Calculated properties

Crystal & Space group & Case & Theory & Surface formation energy [J/m²] \\
\hline
HfNi$_{4}$As$_{2}$(001) surface & P4$_{2}$/mnm & slab thickness = 5.6 Å & PET-OMat-S (machine-learned potential) & 1.56 \\